First-principles data

## Cs3AgC4 in R-3m
DFT-r2SCAN results
density: 3.63 g/cm³
energy above competing phases: 295 meV/atom
cohesive energy: 4.17 eV/atom

## Rb4N5(N3)I2 in Amm2
r2SCAN+rVV10 results
density: 3.50 g/cm³
cohesive energy: 3.75 eV/atom

## LiNi2TeO6 in Pc
DFT-r2SCAN results
density: 5.69 g/cm³
energy above competing phases: 14 meV/atom
cohesive energy: 4.34 eV/atom

## CoSnSb in Pmn2_1
DFT-r2SCAN results
density: 8.24 g/cm³
energy above competing phases: 100 meV/atom
cohesive energy: 3.47 eV/atom
states at Fermi level: 0.45 per eV per atom

## Pb2ScSbO6 in Fm-3m
DFT-r2SCAN results
density: 8.44 g/cm³
energy above competing phases: 36 meV/atom
cohesive energy: 4.97 eV/atom

## U3ZrN4S2 in P-3m1
DFT-r2SCAN results
density: 9.33 g/cm³
energy above competing phases: 25 meV/atom
cohesive energy: 6.60 eV/atom
states at Fermi level: 0.36 per eV per atom

## LiY4RhSi4 in P2_1/m
DFT-r2SCAN results
density: 4.74 g/cm³
energy above competing phases: 20 meV/atom
cohesive energy: 5.10 eV/atom
states at Fermi level: 0.33 per eV per atom

## SnPSe3 in P21/c
DFT-PBE results
density: 4.71 g/cm³
energy above competing phases: -10 meV/atom
cohesive energy: 3.16 eV/atom
observed: density = 5.056 g/cm³ (single crystal, calculated from X-ray cell)

## TlS in Cmce
r2SCAN+rVV10 results
density: 6.88 g/cm³
cohesive energy: 2.96 eV/atom
observed: TlS (tetragonal, I4/mcm): density = 7.62 g/cm³

## MgMnIr2 in Fm-3m
DFT-r2SCAN results
density: 13.62 g/cm³
energy above competing phases: 48 meV/atom
cohesive energy: 5.19 eV/atom
states at Fermi level: 0.49 per eV per atom

## Co2TaWTe2 in R3m
r2SCAN+rVV10 results
density: 9.77 g/cm³
energy above competing phases: 196 meV/atom
cohesive energy: 5.35 eV/atom
states at Fermi level: 0.42 per eV per atom

## KNbMnH6 in C2/c
DFT-r2SCAN results
density: 2.95 g/cm³
cohesive energy: 2.84 eV/atom

## Sr in Fm-3m
DFT-r2SCAN results
density: 2.54 g/cm³
energy above competing phases: 0 meV/atom
cohesive energy: 1.80 eV/atom
states at Fermi level: 0.69 per eV per atom
observed: density = 2600 kg/m³, or 2.6 g/cm³ (α, fcc, 293 K), cohesive energy = 39.1 kcal/mol (298 K)

## MnGaAlO4 in Imma
r2SCAN+U results
density: 5.00 g/cm³
energy above competing phases: 81 meV/atom

## CoNi2 in Immm
DFT-r2SCAN results
density: 9.24 g/cm³
energy above competing phases: 1 meV/atom
cohesive energy: 4.69 eV/atom
states at Fermi level: 0.75 per eV per atom

## K2SnBr6 in Pnnm
r2SCAN+rVV10 results
density: 3.44 g/cm³
energy above competing phases: 86 meV/atom
cohesive energy: 2.85 eV/atom
observed: K2SnBr6 (phase not stated): density = 3.783 g/cm³